r2SCAN+rVV10 run on Fr3NaCl4 (Amm2) finished: mean Fr Bader volume = 41.8 Å^3, mean Na Bader volume = 10.1 Å^3, mean Cl Bader volume = 38.0 Å^3
r²SCAN run on orthorhombic NaLiLu2F8 (Cmcm) finished: closest Li–F contact distance = 1.87 angstrom, closest Lu–F contact distance = 2.16 angstrom, closest Na–F contact distance = 2.19 angstrom
r²SCAN run on tetragonal Rb2PtNpO6 (I4/mmm) finished: current spin polarization = -98 %
HSE run on C3H6CdO6 (C2/c) finished: computed energy gap = 6.03 eV
r²SCAN run on tetragonal La2Ni3IrP4 (P-4m2) finished: La 5d PDOS at EF (states/eV/La atom) = 0.25, La 4f PDOS at EF (states/eV/La atom) = 0.064, Ni 3d PDOS at EF (states/eV/Ni atom) = 0.31, Ir 5d PDOS at EF (states/eV/Ir atom) = 0.40, P 3p PDOS at EF (states/eV/P atom) = 0.18
r2SCAN+rVV10 run on monoclinic Th4GeTe4 (C2/m) finished: mean imaginary part of the interband dielectric function from 800 to 2500 nm = 19
r²SCAN run on LaNi3Rh2 (Cmmm) finished: Rh 4d electron count per atom (filled states) = 8.3, centre of gravity of the occupied Rh 4d states with respect to the Fermi energy = -2.54 eV
r²SCAN run on Ba2PdGa3 (Pmm2) finished: Ba 5p electron count per atom (filled states) = 5.9, centre of gravity of the occupied Ba 5p states with respect to the Fermi energy = -13.69 eV, Pd 4d electron count per atom (filled states) = 9.5, centre of gravity of the occupied Pd 4d states with respect to the Fermi energy = -2.83 eV, Ga 4s electron count per atom (filled states) = 1.3, centre of gravity of the occupied Ga 4s states with respect to the Fermi energy = -6.10 eV
r²SCAN run on tetragonal MgFeCoP2 (I-4m2) finished: mean atoms-in-molecules (AIM) charge on Mg = 1.67 e, mean atoms-in-molecules (AIM) charge on Fe = 0.05 e, mean atoms-in-molecules (AIM) charge on Co = -0.12 e, mean atoms-in-molecules (AIM) charge on P = -0.80 e
r²SCAN run on tetragonal LiZnAsS4 (I-4) finished: computed smallest valence-to-conduction band separation at the same k-point = 2.59 eV
r²SCAN run on tetragonal Ti4ZnSi7 (I-4m2) finished: ħω_p (intraband, unscreened) = 2.70 eV, lowest bare plasma energy over all polarisations = 1.71 eV, first (lowest) plasmon energy = 18.81 eV, opaque-surface solar absorptance α_sol = 46 %, VLT (10 nm film) = 19 %, spectral width of the hyperbolic regime = 0.00 eV
r²SCAN run on tetragonal InGeNbO6 (P42nm) finished: In 5s electron count per atom (filled states) = 0.5, VBM-referenced center of mass of the occupied In 5s partial DOS = -5.48 eV, In 5p electron count per atom (filled states) = 0.7, VBM-referenced center of mass of the occupied In 5p partial DOS = -3.77 eV, Ge 4s electron count per atom (filled states) = 0.6, VBM-referenced center of mass of the occupied Ge 4s partial DOS = -7.88 eV
r2SCAN+rVV10 run on orthorhombic SrCaHgAs2 (Cmc21) finished: energy separation ΔE to the next valence band = 0.09 eV
r2SCAN+U run on trigonal KFePdF6 (P312) finished: onset of opposite-spin states below the top of the valence band = 0.31 eV, energy separation between the spin-up and spin-down conduction band minima = 0.27 eV
r²SCAN run on rhombohedral Rb2CoNp3O12 (R-3m) finished: cell volume per atom = 16.4 Å³/atom
r²SCAN run on monoclinic Fe3CoAs8 (P2/m) finished: As 4p electron count per atom (filled states) = 3.4, centre of gravity of the occupied As 4p states with respect to the Fermi energy = -3.96 eV
r²SCAN run on orthorhombic MgInCrS4 (Imma) finished: mean Mg Bader volume = 6.6 Å^3, mean In Bader volume = 14.7 Å^3, mean Cr Bader volume = 10.0 Å^3, mean S Bader volume = 28.3 Å^3
r2SCAN+rVV10 run on triclinic C24H20Mn3N10O10 (P-1) finished: elastic stiffness constant C11 = 23.7 GPa, elastic stiffness constant C12 = 10.0 GPa, elastic stiffness constant C13 = 14.7 GPa, elastic stiffness constant C22 = 39.0 GPa, elastic stiffness constant C23 = 15.2 GPa, elastic stiffness constant C33 = 59.4 GPa
r2SCAN+rVV10 run on triclinic C10H32CuN2O14P4 (P-1) finished: EFG Vzz (N) = 2.81 ×10²¹ V/m², EFG asymmetry parameter η at the N site = 0.10, N quadrupolar coupling constant CQ (absolute value) = 1.39 MHz, highest-frequency N NQR line = 1.08 MHz, EFG Vzz (Cu) = -14.8 ×10²¹ V/m², EFG asymmetry parameter η at the Cu site = 0.05
r²SCAN run on monoclinic HoIrF7 (P21) finished: NV (300 K) = 1.4e+21 per cm³, VB1–VB2 splitting in the spin channel of the VBM = 0.00 eV, energy spacing ΔE between the α- and β-spin valence-band tops = 0.25 eV
r²SCAN run on orthorhombic Y3NiGa10 (Pmmm) finished: bare plasma frequency ωpl = 3.76 eV, vF,rms = 6.82 ×10⁵ m/s, ρ0 × λ = 24.8 ×10⁻¹⁶ Ω m², smallest principal plasma frequency = 2.38 eV, maximum Drude plasma frequency = 4.31 eV, ρ0λ along the best axis = 18.8 ×10⁻¹⁶ Ω m²
r²SCAN run on Ca3Pd3Ag (Cmcm) finished: shortest Pd–Pd bond length = 2.66 angstrom, closest Pd–Ag contact distance = 2.70 angstrom, closest Ca–Pd contact distance = 2.96 angstrom
r²SCAN run on tetragonal NiRh14Al (P4/mmm) finished: net magnetic moment μ = 0.19 μB/atom
r²SCAN run on orthorhombic LaY2Mg3Ir2Pt (Amm2) finished: La 5d PDOS at EF (states/eV/La atom) = 0.74, La 4f PDOS at EF (states/eV/La atom) = 0.090, Y 4d PDOS at EF (states/eV/Y atom) = 0.72, Ir 5d PDOS at EF (states/eV/Ir atom) = 0.28, Pt 5d PDOS at EF (states/eV/Pt atom) = 0.11
r2SCAN+rVV10 shifted to the HSE06 gap run on InGaTe3 (P21/c) finished: computed excess of the optical onset over the energy gap = 0.48 eV, photon energy hν at the 10 per micron onset of direct absorption = 1.98 eV, coefficient of direct absorption for 589 nm light = 12 per μm, ideal solar cell efficiency for a 0.5 μm thick absorber with direct absorption only = 21.7 %
r2SCAN+rVV10 run on orthorhombic SrSb2Te4 (Cmcm) finished: electron effective mass along [100] = 0.11 mₑ, me*[010] = 0.20 mₑ, electron effective mass along the c axis = 0.32 mₑ
r²SCAN run on tetragonal CeNi2P2 (I4/mmm) finished: ε2 at 3 eV excluding the intraband (Drude) term = 11, ε2 at 5 eV excluding the intraband (Drude) term = 10
r2SCAN+rVV10 run on La6CuTe5 (C2/m) finished: density of states at the Fermi energy = 0.58 per eV per atom
r2SCAN+rVV10 shifted to the HSE06 gap run on monoclinic C2H7CuNO6P2 (P21/c) finished: n at 589 nm along the indicatrix axis 3° from the crystallographic c axis = 1.60, refractive index (589 nm, nearly ⊥ bc plane) = 1.63, nb(589 nm) = 1.65
r²SCAN run on hexagonal Ca2IrIn3 (P63/mmc) finished: worst-axis ρ0λ = 21.3 ×10⁻¹⁶ Ω m²
r²SCAN run on monoclinic SrPt2Sn2 (C2/m) finished: cell volume per atom = 24.0 Å³/atom
r²SCAN run on tetragonal La2Pd3AlSi4 (P-4m2) finished: cell volume per atom = 18.5 Å³/atom